* 3C-carborundum (#216), substitutional Ta on the C site, relaxed off-site Ta, interstitial–vacancy-like configuration, defect charge +3: DFT (r2SCAN) distance from Ta to C (the 3 nearest C among the neighbors of Ta and of its starting site) 2.12 Å, stretching force constant between Ta and C (the 3 nearest C among the neighbors of Ta and of its starting site) 11.8 eV/Å², distance from Ta to Si (the 3 nearest Si among the neighbors of Ta and of its starting site) 2.35 Å, stretching force constant between Ta and Si (the 3 nearest Si among the neighbors of Ta and of its starting site) 17.9 eV/Å², distance from Ta to Si (the 4th nearest Si among the neighbors of Ta and of its starting site) 3.17 Å, stretching force constant between Ta and Si (the 4th nearest Si among the neighbors of Ta and of its starting site) -0.2 eV/Å²